Calculated properties

Formula, Space group, Case, Method, Remark, Result
Ti2Fe3Ga, P63/mmc, using the Zr2Fe3Ga cell parameters, PBE, doubtful, density of states within about 0.4 eV of the Fermi energy 0.819 states/eV per atom; spin polarisation near the Fermi level -5.58 %; highest spin magnetic moment among all atomic sites 1.912 Bohr magnetons
GeSi11, Cm, -, GFN1-xTB (tight binding), doubtful, electron effective mass 0.36 m₀
In3GaSe3S, P3m1, at p = 1 GPa, LDA, -, computed VBM–CBM gap 0.31 eV
Zn2STe, P3m1, "P3m1 site ordering, fraction of unlike pairs = 12%", LDA, -, V/N 22.9 Å³/atom
TaTiC, P3m1, -, PBEsol, -, V/N 13.1 Å³/atom
LaIrGe3, I4mm, biaxially strained by +2% in the (001) plane, r2SCAN, -, V/N 20.4 Å³/atom
SnGeO4, P-3m1, biaxially strained by +2% in the (0001) plane, GW (G₀W₀@PBE), -, computed VBM–CBM gap 2.10 eV
In2BAs3, P3m1, -, PBEsol, -, computed VBM–CBM gap 0.00 eV
RuCo3, R-3m, biaxially strained by -3% in the (0001) plane, SevenNet-l3i5 (machine-learned potential), -, ΔE vs. the undeformed cell 33.04 meV/atom; half-trace of the in-plane stress tensor (compression negative) -16.22 GPa
Cd4ZnS3Te2, I4mm, -, LDA, -, V/N 21.8 Å³/atom
GeSi5, P3m1, -, PBE0, -, computed VBM–CBM gap 1.77 eV
Li2PbNP, P4/mmm, -, PET-OMAD-S (machine-learned potential), -, V/N 15.2 Å³/atom
SrHfC3N6, R3, -, PET-OMAD-S (machine-learned potential), -, "elastic stiffness c44 23.73 GPa; Poisson's ratio (Voigt–Reuss–Hill average) 0.274; speed of sound (longitudinal, polycrystalline) 4.101 km/s; transverse acoustic velocity vT in polycrystalline form 2.288 km/s; Debye temperature ΘD from the average sound velocity 301.4 K"
Ge5Si, P-3m1, biaxially strained by -1% in the (0001) plane, r2SCAN, without LO-TO splitting, highest optical phonon frequency at Γ 406 cm^-1
LaYTe6, -, sheet, PBEsol, -, lattice parameter along the a axis 4.320 Å; mean nearest-neighbor separation 3.123 Å; height difference Δz between the highest and lowest atoms 9.233 Å; shortest bond length from Y to its first coordination sphere 3.180 Å; longest Y bond length in the first coordination shell 3.279 Å
KBiNb2O6, P4/mmm, -, PBE, -, V/N 13.4 Å³/atom